Calculated properties

When K2TeI6 in Fm-3m is calculated with AM05 (remark: doubtful), the hole effective mass (harmonic mean over directions) is 0.832 m_0.
When Fr<sub>2</sub>PI<sub>4</sub>Br in I4mm, tetragonal is calculated with DFT (PBEsol), the hole effective mass (harmonic mean over directions) is 1.227 m_0, the Hill-averaged shear modulus G<sub>H</sub> is 4.65 GPa, the isotropic Young's modulus in the Voigt–Reuss–Hill (VRH) scheme is 11.80 GPa, the C11 is 12.26 GPa, the C12 is 4.75 GPa and the C13 is 7.26 GPa.